Computed values

cubic In$_2$HgS$_4$ (310) (Fd$\bar{3}$m); DFT (r2SCAN); adsorption energy of whole H2 in r2SCAN: -0.06 eV
orthorhombic SnAl$_4$O$_7$ (Pmn2$_1$); DFT (r2SCAN); depth of the self-trapped hole's level: 1.82 eV; hole self-trapping energy: 0.74 eV
monoclinic InHgCuTe$_3$ (Cm); DFT (r2SCAN); formation energy: -0.31 eV/atom
antiperovskite SnCa$_3$O (Pm$\bar{3}$m); r2SCANh; computed least direct gap: 0.49 eV; density: 3.79 g/cm³; energy above competing phases: -58 meV/atom
cubic InCrRh$_2$ (Fm$\bar{3}$m), neutral $\mathrm{V_{Cr}}$, in the chromium-rich limit; DFT (r2SCAN); formation energy: 1.44 eV
BaCa2Pt (Cmcm); r2SCAN+rVV10; net magnetic moment: 0.00 μB/atom
YRh2Si (P63/mmc), (10-13) surface; r2SCAN+rVV10; surface energy: 2.06 J/m2
monoclinic Cs$_2$GeO$_2$Se (P2$_1$/c); r2SCAN+rVV10; density: 4.61 g/cm³; energy above competing phases: 21 meV/atom; cohesive energy: 3.99 eV/atom
CsU3O9 (P6/mmm); DFT (r2SCAN) (remark: the magnetic order is undecided); largest atomic moment: 0.30 μB; magnetisation: 0.05 T; size of the spin polarisation at Fermi level: 100 %; lead of parallel spins over the best other order: 0.0 meV per magnetic atom
Gd3InO6 (Ia-3), ion: H, by: interstitial, directions: 3; a search for hops corrected in HSE06 (with a learned potential, which alone relaxed some or all structures); migration barrier for interstitial H in all three directions, by HSE06: 0.751 eV
orthorhombic ZnSr (102) (Pnma); DFT (r2SCAN); work function: 2.76 eV
BaGe3 (I4/mmm); r2SCAN+rVV10; formation energy: -0.37 eV/atom
monoclinic Ho$_5$BTe$_4$ (C2/m); DFT (r2SCAN); volume: 26.8 Å³/atom
orthorhombic GaHg$_6$Li$_5$ (Cmmm); DFT (r2SCAN); elongation of the equilibrium shape: 1.04; flatness of the equilibrium shape: 1.047; mean surface energy of the equilibrium shape: 0.52 J/m²; formation energy of a 5 nm particle: -0.234 eV per atom; sphericity of the equilibrium shape: 0.93
monoclinic In$_3$Ag$_2$Sr (C2/m); DFT (r2SCAN); net magnetic moment: 0.00 μB/atom
rhombohedral CuSr$_2$Si (0001) (R3m), sites: 1; RPA, on RPBE's structures; adsorption energy of F in the RPA: -3.12 eV